{"formula": "bilayer Al2Te3 in the α-In2Se3 structure, fourfold sides facing inward, on the sliding path from AcBbA BcCaB to AcBbA CaAbC stacking", "case": "anion positions in capital letters, lowest atomic plane first", "xc": "HSE06-D3(BJ) on r2SCAN+rVV10 geometries", "remark": "not checked against measurements", "change in the electrostatic potential discontinuity, top-side minus bottom-side vacuum [mV]": 27.1, "magnitude of ΔP_2D/2 on switching (out-of-plane dipole per unit area) [pC/m]": 0.120}
{"formula": "a bilayer of ZrSSe (Se-Zr-S from the bottom) on ZrS2 sliding from AbC AcB to AbC BaC stacking", "case": "sites lettered from the bottom, anions in capitals, strained to a common lattice", "xc": "HSE06-D3(BJ) on r2SCAN+rVV10 geometries", "remark": "not checked against measurements", "change in the electrostatic potential discontinuity, top-side minus bottom-side vacuum [mV]": -78.0, "magnitude of ΔP_2D/2 on switching (out-of-plane dipole per unit area) [pC/m]": 0.345}
{"formula": "bilayer of MoSiGeN4 (N-Ge-N-Mo-N-Si-N from the bottom) on MoSi2N4 sliding from AbBcBbA BaAcAaB to AbBcBbA CbBaBbC stacking", "case": "stacking written from the bottom layer up, anion sites capitalized, lattice mismatch fully accommodated by strain", "xc": "HSE06-D3(BJ) on r2SCAN+rVV10 geometries", "remark": "not checked against measurements", "change in the electrostatic potential discontinuity, top-side minus bottom-side vacuum [mV]": -81.0, "magnitude of ΔP_2D/2 on switching (out-of-plane dipole per unit area) [pC/m]": 0.358}